First-principles data

Crystal  System  Theory  Remark  Core-level O 1s binding-energy shift (relative to its element's mean in the defect-free film) [eV]
Ga₂O₃ with an amorphous structure  O atom (neighbours Ga at 1.85 Å (which has 4 O), Ga at 1.89 Å (4 O), Ga at 2.05 Å (5 O); 3.57 Å from the defect) at an O vacancy (charge 0; the missing O was bonded to 2 Ga; nearest metals Ga at 1.3 Å, Ga at 1.6 Å, Ga at 3.0 Å, Ga at 3.5 Å and Ga at 3.7 Å)  r2SCAN ΔSCF  not checked against measurements; a learned potential made the glass; includes a lasting rearrangement of the glass  -0.24